Calculated properties

Task: estimate the r2SCAN+rVV10 result for potassium sodium erbium iodide (KNa2ErI6) (space group C2).
Answer: formation energy -1.5 eV per atom